{"compound": "S-doped ZnO (P63mc, 2.78% of O sites substituted, 1.2×10²¹ cm⁻³)", "system": "periodic array of neutral dopants, at the undoped r2SCAN lattice, site symmetry 3m", "method": "r2SCAN", "remark": "not checked against measurements", "mean nearest-neighbor distance of S [Å]": 2.232, "shortest nearest-neighbor distance of S [Å]": 2.226, "longest nearest-neighbor distance of S [Å]": 2.250, "displacement of S from the lattice site [Å]": 0.03, "mean nearest-neighbor distance of the replaced atom in the undoped host [Å]": 1.973}